First-principles data

When germanium(II) telluride (GeTe) (R3m) (polar rhombohedral structure, in uniaxial strain normal to (0001), lateral lattice held) is calculated with DFT-r2SCAN, the ΔV/V0 at 15% tensile strain is 15.0 %, the ΔV/V0 at 18% tensile strain is 18.0 %, the ΔV/V0 at 21% tensile strain is 21.0 % and the ΔV/V0 at 24% tensile strain is 24.0 %.
We ran DFT-r2SCAN on AuSn (P6_3/mmc) (NiAs structure, sheared on the (0001) plane in the [1-100] direction, all other stresses zero) and found that its shear-induced dilatation at 1.4% shear strain is 0.0 %, its shear-induced dilatation at 3.5% shear strain is 0.1 %, its shear-induced dilatation at 7% shear strain is 0.3 %, its shear-induced dilatation at 10.5% shear strain is 0.7 %, its shear-induced dilatation at 12.2% shear strain is 1.0 % and its shear-induced dilatation at 13% shear strain is 1.1 %.
When vanadium trialuminide (VAl3) (I4/mmm) (D0₂₂, [001] uniaxial-stress tension (transverse and shear stresses zero)) is calculated with DFT-r2SCAN (remark: run without spin, though a magnetic state lies lower at the highest stress), the ΔV/V0 at 15% tensile strain is 12.4 %.
We ran DFT-r2SCAN on elemental ruthenium (Ru) (P6_3/mmc) ((11-20) equi-biaxial tensile straining with free Poisson relaxation perpendicular to the plane) (remark: past the first instability in r2SCAN) and found that its volume strain εV at 8% in-plane biaxial strain is 12.2 %, its volume strain εV at 10% in-plane biaxial strain is 15.4 %, its volume strain εV at 12% in-plane biaxial strain is 18.5 %, its volume strain εV at 14% in-plane biaxial strain is 21.4 %, its volume strain εV at 15% in-plane biaxial strain is 22.7 % and its volume strain εV at 16% in-plane biaxial strain is 21.9 %.
We ran DFT-r2SCAN on rhodium monosilicide (RhSi) (P2_13) (B20 structure, (001)[110] shear, other stresses relaxed) and found that its shear-induced dilatation at 1.4% shear strain is 0.0 %, its shear-induced dilatation at 3.5% shear strain is 0.1 %, its shear-induced dilatation at 7% shear strain is 0.2 %, its shear-induced dilatation at 10.5% shear strain is 0.5 %, its shear-induced dilatation at 14% shear strain is 0.9 % and its shear-induced dilatation at 17.5% shear strain is 1.5 %.